Cs2SnIClBr2 (space group Pm)
functional: r²SCAN
electron effective mass: 1.19 m0

BaSCl (space group #12)
functional: LDA
electron effective mass: 1.04 m0